First-principles data

## Tl2InGaSe4 (I-42m)
DFT-PBE results
CBM effective mass: 0.39 m_0

## MgCdCr4Se8 (#216)
DFT-PBEsol results
CBM effective mass: 0.23 m_0